1. CuAg3Br4 [Pm-3m]: PET-OMAD-S (machine-learned potential) (remark: doubtful: the cell and its end members may not have kept one structure) energy of mixing from AgBr and CuBr in the Fm-3m structure 30.06 meV/atom